First-principles data

[r2SCAN-D4//ωB97X-D3(BJ)] gas-phase abstraction pathway from ReCl5 + CH3 to ReCl4 + CH3Cl (remark: the same calculation in ωB97M-V missed its lab check on transition metals' reaction enthalpies; strong spin-orbit coupling is left out): 298 K reaction enthalpy = -55.9 kJ mol⁻¹